[PBEsol ΔSCF on r²SCAN+rVV10 geometries] clean amorphous HfO2 surface, C atom (in C2H3O2; bonded to 3 H and C) of reacted acetic acid (split into C2H3O2 (on Hf) and H (on O)), adsorption density 0.84 nm⁻² (remark: not checked against measurements; one small patch, and a learned potential made the glass; other products may be lower): C 1s CLS vs. the C site with 3 H and one C as bonded neighbors in gas-phase AcOH = -1.03 eV
[r²SCAN on HSE06 geometries] wurtzite AlN [P63mc], Ca on Al's site next to Zr on Al's site, charge -1, spin 1/2, about Cs symmetry, nucleus: Al with 4 N at 1.87 to 1.92 Å, 3.0 Å from the atom with the most spin: aluminum-27 nuclear quadrupole coupling eQV_zz/h = -2.65 MHz, spin-up minus spin-down electron count in the atom's Voronoi cell = 0.017 electrons
[HSE06] 4H-carborundum, pair made of Cl substituting for C and P substituting for C, minimum-energy configuration at every charge state (remark: the pair may not be bound; not checked against measurements): relaxation volume ΔV_rel of the +1 charge state, Fermi energy at the valence band edge = 24.9 Å3, relaxation volume for q = +1, E_F at the CBM = 25.3 Å3, gradient of formation energy against tensile biaxial strain, (001) plane, charge +1, p-type limit (E_F at VBM) = -665 meV/%, lowest slope of formation energy vs. tensile strain among defect orientations, uniaxial stress along [100], charge +1, Fermi level at the valence band maximum = -301 meV/%, upper limit over orientations of the formation energy vs. tensile strain slope, uniaxial stress along [100], charge +1, Fermi energy at the valence band edge = -236 meV/%
[r²SCAN] amorphous ternary oxide containing gallium and zinc in a mole ratio of 1 to 2, 48 Zn atoms, quenched structure 5, no defects (remark: such values missed their lab check; a learned potential made the glass): site-averaged absolute value of C_Q for ⁶⁷Zn (all Zn sites) = 25.8 MHz, average absolute ⁶⁷Zn NQCC (C_Q) across the 3 sites bonded to 3 O atoms = 54.0 MHz, average absolute ⁶⁷Zn NQCC (C_Q) across the 43 sites bonded to 4 O atoms = 23.9 MHz
[r²SCAN] monoclinic zirconium oxide [P2_1/c], pair made of N substituting for O and Ta substituting for Zr, charge -1, at a 4-fold site of O, C1 symmetry, atom: the defect's N, with 1 Ta, 3 Zr and 1 O as neighbours: highest local vibrational mode (LVM) frequency with only this atom allowed to move = 641 cm-1, Einstein wavenumber along the intermediate principal axis (all other atoms fixed) = 531 cm-1, single-atom vibrational frequency in the softest direction with all other atoms frozen = 477 cm-1
[B2GP-PLYP-D3(BJ)//ωB97X-D3(BJ)] gas-phase dissociative ionization e⁻ + Co(NMe2) → Co + NMe2⁺ (rearranged) + 2 e⁻ (remark: not checked against measurements; a ground state's spin is unsure): thermochemical threshold at 0 K = 7.57 eV
[r²SCAN with HSE06 band edges] cubic La2O3 [Ia-3], interstitial W (remark: a lower state may be missing; an unsure finite-size correction; a charge may not be stable): zero-phonon energy for electron capture at a centre of charge +4 = 2.50 eV, reorganization energy for electron capture by the q = +4 defect = 1.04 eV, average phonon energy for electron capture in charge state +4 = 48 meV, lower limit of the Huang-Rhys parameter for electron capture at q = +4 = 21.7, classical NMP barrier (e⁻ capture, initial charge state +4) = 0.50 eV, luminescence band width at 300 K for capture of an electron by the defect with charge +4 = 0.62 eV
[HSE06 on r²SCAN geometries] am-InGaZnO4, O vacancy holding one H (charge 0; as H on metal; the missing O was bonded to 3 In and 1 Zn; nearest metals Zn at 1.8 Å, In at 2.2 Å, In at 2.4 Å, In at 2.4 Å and Ga at 3.7 Å) (remark: not checked against measurements; a learned potential made the glass; it may ionize in a larger cell; this form is never the stable one in HSE06): rms EPR linewidth ΔB_rms (whole pattern, In, Ga and H hyperfine structure) = 698.3 mT, overall ESR hyperfine broadening from In, Ga and H nuclei (standard deviation σ, single dominant nucleus excluded) = 60.4 mT, unpaired-spin participation ratio relative to the cell size (about 170 atoms) = 0.033